Computed values

DFT (r2SCAN) predicts that Au3Bi2Sn2 (C2/m, no. 12) has an a-axis length of 12.85 Å, a lattice parameter b of 4.370 Å, a lattice parameter c of 7.526 Å, a mass density of 11.35 g cm⁻³, a mean NN distance of 2.788 Å and a conventional unit cell angle β of 120.4 °.
DFT (r2SCAN) gives the (100) surface of Au4Ag5 (I4/mmm) (8.6 Å film) (remark: doubtful) an electron work function of 4.36 eV.
r2SCAN+SOC gives AgAlLa4Zn2 (10-10) (R-3m, no. 166) (7.6-Å-thick slab) an electron work function of 2.94 eV.
rVV10 predicts that a free-standing 2D crystal of O11Ta2W2 (R-3m, no. 166) (1L) has a valence band maximum below the vacuum level of 8.95 eV.
hybrid DFT (HSE06) gives a neutral copper vacancy in CuRhSi2Zr (I-4m2, no. 119) (calculated in a cell of 25 atoms) a DOS near E_F (about ±0.4 eV) of 0.375 states/eV per atom.
optPBE-vdW gives BaCaPt (100) (P4/nmm, no. 129) (4.7-Å-thick slab) (remark: doubtful) a DOS near E_F (about ±0.2 eV) of 0.759 states/eV per atom.
DFT (r2SCAN) gives BaCd (110) (Pm-3m, no. 221) (8.8-Å-thick slab) a mean NN distance of 3.579 Å, an extent of the slab's atomic coordinates along the surface normal of 6.012 Å and a shortest interatomic distance of 3.490 Å.
SevenNet-l3i5 (machine-learned potential) predicts that the (110) surface of Mg3PdIn (C2/m) (8.3 Å film) has a surface energy of 0.57 J/m².